{"compound": "a-InGaZnO₄ (cooling rate 3 K/ps)", "system": "O atom (bonded to 1 Ga and 2 Zn; to 2 Ga and 2 Zn without the defect; 2.97 Å from the defect) at interstitial H (charge +1; as a hydroxyl; nearest metals In at 2.6 Å, Zn at 2.6 Å, In at 2.6 Å, Ga at 2.7 Å and Zn at 2.9 Å)", "method": "r2SCAN", "remark": "not checked against measurements; a learned potential made the glass; includes a lasting rearrangement of the glass; without the cell's charged background, about 0.2 eV higher per unit of positive charge; with the core hole its sign may differ", "ΔE_B(O 1s, initial state) with respect to the pristine-film O average [eV]": -0.64, "initial-state O 1s core-level shift (CLS) from the same atom's binding energy in the pristine structure [eV]": -0.79}